Simulation summary

Crystal  Symmetry  Case  Functional  Remark  Initial-state Cu 2p core-level binding energy shift relative to the pristine crystal for an atom 3.4 Å from the defect center [eV]  Copper 2p initial-state core-level shift (CLS) in binding energy with respect to the pristine crystal, for the one atom with the lower value among 2 inequivalent types 3.9 Å from the center of the defect [eV]  Initial-state ΔE_B(Cu 2p) w.r.t. perfect crystal (one atom at r = 3.9 Å from defect center, higher-valued of 2 site types at this r) [eV]  Initial-state Cu 2p core-level binding energy shift relative to the pristine crystal for an atom 4.1 Å from the defect center [eV]  Initial-state Cu 2p core-level binding energy shift relative to the pristine crystal for an atom 4.7 Å from the defect center [eV]  Copper 2p initial-state core-level shift (CLS) in binding energy with respect to the pristine crystal, for the one atom with the lower value among 2 inequivalent types 4.8 Å from the center of the defect [eV]
Cu2O  #224  Cl_O-Cl_O complex, charge -2  DFT-r2SCAN  such values missed their lab check, which had only other elements  -1.02  -1.24  -0.48  -1.37  -1.22  -1.29